Computed values

A Ga atom (bonded to 5 O; 3.65 Å from the defect) at an O vacancy holding two H (charge +2; as one H on metal and a hydroxyl; the missing O was bonded to 1 In, 2 Ga and 1 Zn; nearest metals Ga at 1.8 Å, Ga at 2.3 Å, In at 2.4 Å, Zn at 2.8 Å and Ga at 3.4 Å) in a-In–Ga–Zn–O with cation ratio In:Ga:Zn = 2:3:1 was studied in LAK on r2SCAN geometries (remark: such values missed their lab check; a learned potential made the glass), where its ⁷¹Ga quadrupolar coupling constant C_Q equals 10.0 MHz.